{"formula": "NiSi2", "case": "(597) surface, fluorite structure, unreconstructed, terrace ending in a whole Si-Ni-Si layer, vicinal to (111), third lowest-energy edge termination in PBEsol at midway chemical potentials, whose least coordinated atom is Ni with 4 neighbours, with 1 fewer Si atom per period than the crystal and its terraces would have", "xc": "RPBE on rescaled PBEsol geometries", "remark": "not checked against measurements", "electron work function [eV]": 4.46}
{"formula": "W", "sg": "Im-3m", "case": "(533) surface, unreconstructed, vicinal to (211)", "measured": "W (Im-3m): work function = 4.54 eV (clean, bulk)", "xc": "LDA on rescaled PBEsol geometries", "remark": "not checked against measurements", "electron work function [eV]": 4.51}
{"formula": "cubic Ir", "sg": "Fm-3m", "case": "(13 11 -1) face, vicinal to (110), no surface reconstruction", "xc": "RPBE on rescaled PBEsol geometries", "remark": "not checked against measurements", "electron work function [eV]": 4.79}
{"formula": "Co", "sg": "Fm-3m", "case": "(401) surface, unreconstructed, vicinal to (100)", "measured": "Co (fcc, Fm-3m): work function = 5 eV", "xc": "LDA on rescaled PBEsol geometries", "remark": "not checked against measurements", "electron work function [eV]": 4.84}